Simulation summary

Calculations on the Nb–Si complex (NbHf–SiHf) in monoclinic hafnium oxide (space group P21/c) (charge -1, spin 1, about C1 symmetry, nucleus: Nb with 7 O at 2.10 to 2.31 Å, part of the defect and with the most spin) with PBEsol on HSE06 geometries yield a N↑ − N↓ in the atom's Voronoi cell of 1.296 electrons.
With DD-PBE0 on HSE06 geometries, we obtain for the Al–O complex (AlSi–OC) in 4H-silicon carbide (4H polytype, charge 0, spin 1/2, on the hexagonal site of C and the quasi-cubic site of Si, about C1 symmetry, nucleus: Si with 4 C at 1.87 to 1.89 Å, 2.9 Å from the atom with the most spin, the 3rd highest in isotropic coupling's size of 3 such) a N↑ − N↓ in the atom's Voronoi cell of 0.031 electrons.